Computed values

Task: estimate the r²SCAN+rVV10 result for Rh2 adsorbed on NH$_2$-terminated α-cristobalite SiO$_2$(101) with 4.9 groups per nm² (lowest form found, unreacted with the surface) (remark: this method missed its lab check; may include a change of the surface itself; an atom lies within the surface; the surface is metastable, as it has a lower form).
Answer: energy gain per atom on clustering of isolated adatoms (positive if clustering is favorable) 0.57 eV, reaction energy for cluster(N) → cluster(N−1) + isolated adatom, all adsorbed 1.14 eV, ΔE per atom relative to bulk metal 2.99 eV and E$_{bind}$ per atom, free-atom reference (positive = stable) 2.80 eV

Q: What does DD-PBE0 on HSE06 geometries give for a pair made of a C substitutional on O and an Y substitutional on Hf in monoclinic HfO$_2$ (charge +2, spin 1/2, on the O site with 3 Hf at a mean 2.08 Å, about C1 symmetry, nucleus: Hf with 6 O at 2.03 to 2.28 Å and 1 C at 2.52 Å, 2.52 Å from the atom with the most spin) (remark: the isotropic part lacks core polarization)?
A: The isotropic hyperfine coupling constant of ¹⁷⁷Hf is 62.2 MHz and the axial part (A∥ − A$_{iso}$)/2 of the ¹⁷⁷Hf hyperfine tensor is 6.62 MHz.

Q: What does HSE06 at r²SCAN's lattice give for a pair made of an In substitutional on Ga and a F interstitial in hexagonal GaN (charge -1, Cs symmetry, local vibrational mode: the highest of 7 found about its light atoms, mostly of atoms other than the defect's F) (remark: further local modes may be missing)?
A: The harm. freq. is 831 cm-1.

Task: estimate the r²SCAN+rVV10 result for a surface Zr atom (bonded to 6 O, and to N of the adsorbate; 1.6 Å below the adsorbate-free surface's top heavy atom) beside intact adsorbed SiH2(NHtBu)2 on hydroxylated monoclinic ZrO$_2$($\bar{1}$11) surface (4.5 bridging OH/nm²) (coverage 0.75 per nm²) (remark: a bond of the surface opens).
Answer: d$_{min}$(Zr–O) 2.01 angstrom, largest bond length d(Zr–O) 2.46 angstrom and substrate–adsorbate bond distance d(Zr–N) 2.51 angstrom

Q: What does PBEsol on HSE06 geometries give for a pair made of an Y substitutional on Al and a Zn substitutional on Al in wurtzite AlN [#186] (charge +1, spin 1, about C1 symmetry, nucleus: Al with 4 N at 1.87 to 1.91 Å, 4.34 Å from the atom with the most spin)?
A: The ²⁷Al C$_Q$ is 4.18 MHz and the ∫(ρ↑ − ρ↓) dV over the atom's Voronoi cell is 0.001 electrons.

Q: What does HSE06 ΔSCF on r²SCAN+rVV10 geometries give for a C atom (in C6H18N3Ti; bonded to 3 H and N; one of 6 alike) of the adsorbed product of the step Ge-H* + Ti(NMe2)4 → Ge-Ti(NMe2)3* + HNMe2 on Ge(100)-(2×1), with one H on each dimer atom (coverage 0.78 per nm²) (remark: not checked against measurements; the product may have lower forms)?
A: The C 1s core-level shift referenced to C with 3 H neighbours and one N neighbour in Ti(NMe2)4 vapour, averaged over 8 such atoms is 0.02 eV.